First-principles data

Crystal; Space group; Theory; Magnetic moment per atom [μ_B/atom]
C5N4Cl8; No. 82; r2SCAN+D4; 0.00
Os2CeB2; No. 70; DFT (PBE); 0.00
V2CaO6; No. 12; r2SCAN+rVV10; 0.00
Gd2Mg3Al; R-3m; DFT (r2SCAN); 0.00